{"compound": "C", "space_group": "Fd-3m", "system": "Zn on C's site, charge +1, 3 unpaired electrons", "method": "r2SCAN meta-GGA", "off-center displacement of Zn [Å]": 0.00}
{"compound": "cadmium telluride (CdTe)", "system": "Zn_Cd, uncharged", "method": "r2SCAN meta-GGA", "remark": "a lower structure may have been missed; this charge state may not be the stable one", "off-center displacement of Zn [Å]": 0.01}
{"compound": "α-beryllium oxide", "system": "Zn_Be, uncharged", "method": "r2SCAN meta-GGA", "off-center displacement of Zn [Å]": 0.00}
{"compound": "silicon (Si)", "system": "Zn_Si, q = -2", "method": "r2SCAN meta-GGA", "off-center displacement of Zn [Å]": 0.01}